Ag2AlF5, (010)-oriented film, about 14 Å thick (on the ordered crystal's own axes), with Cl for the outermost F / GGA-PBEsol / average nearest-neighbor distance ⟨d_NN⟩ 2.009 Å / out-of-plane distance between the outermost atoms 14.45 Å / separation between a replacement atom and the closest atom in the rest of the thin film 2.320 Å
tetragonal SrMgZnGe2 (space group I-4m2), (100)-oriented surface, 10.9 Å film / r2SCAN meta-GGA / average nearest-neighbor distance ⟨d_NN⟩ 2.724 Å / distance between the top and bottom atomic planes of the slab 9.378 Å / minimum atomic pair distance r_min 2.506 Å
Mn3Sb, (111)-oriented film, about 9 Å thick, with Rh for the outermost Mn / GGA-PBEsol / average nearest-neighbor distance ⟨d_NN⟩ 2.596 Å / out-of-plane distance between the outermost atoms 7.136 Å / separation between a replacement atom and the closest atom in the rest of the thin film 2.572 Å
YGe2NbO6 (space group Amm2), (010) surface, 12.4 Å film / HSE06 hybrid DFT / average nearest-neighbor distance ⟨d_NN⟩ 1.894 Å / distance between the top and bottom atomic planes of the slab 12.04 Å / minimum atomic pair distance r_min 1.715 Å
Ba3Sr (space group Cmcm), (001) surface, 6.8 Å film / r2SCAN meta-GGA / average nearest-neighbor distance ⟨d_NN⟩ 4.148 Å / distance between the top and bottom atomic planes of the slab 3.535 Å / minimum atomic pair distance r_min 4.127 Å
monoclinic LaAl3O6 (space group C2/c), (001)-oriented surface, 10.9 Å film / HSE06 hybrid DFT / average nearest-neighbor distance ⟨d_NN⟩ 1.778 Å / distance between the top and bottom atomic planes of the slab 11.36 Å / minimum atomic pair distance r_min 1.657 Å
Ag5Al, (10-10)-oriented film, about 9 Å thick ({11-20} on the underlying hexagonal axes), with Cu for the outermost Ag / GGA-PBEsol / average nearest-neighbor distance ⟨d_NN⟩ 2.504 Å / out-of-plane distance between the outermost atoms 6.425 Å / separation between a replacement atom and the closest atom in the rest of the thin film 2.423 Å
Fe2Co2Ge (space group R-3m), (0001) surface, 8.2 Å film / r2SCAN meta-GGA / average nearest-neighbor distance ⟨d_NN⟩ 2.355 Å / distance between the top and bottom atomic planes of the slab 7.090 Å / minimum atomic pair distance r_min 2.333 Å
hexagonal YPtSn (space group P-62m), (10-10)-oriented surface, 19.3 Å film / r2SCAN meta-GGA / average nearest-neighbor distance ⟨d_NN⟩ 2.839 Å / distance between the top and bottom atomic planes of the slab 17.82 Å / minimum atomic pair distance r_min 2.724 Å
pyrite PdN2 (space group Pa-3), (001) surface, 4.8 Å film / GGA-PBEsol / average nearest-neighbor distance ⟨d_NN⟩ 1.497 Å / distance between the top and bottom atomic planes of the slab 3.674 Å / minimum atomic pair distance r_min 1.226 Å
NbReS4 (space group P-1), sheet, 2 layers / r²SCAN+D3(BJ) / average nearest-neighbor distance ⟨d_NN⟩ 2.397 Å / out-of-plane distance between the outermost atoms 9.620 Å / mean interlayer d-spacing 6.131 Å
monoclinic ScAu8Ga2 (space group C2/m), (001)-oriented surface, 19.4 Å film / GGA-PBEsol / average nearest-neighbor distance ⟨d_NN⟩ 2.739 Å / distance between the top and bottom atomic planes of the slab 18.27 Å / minimum atomic pair distance r_min 2.680 Å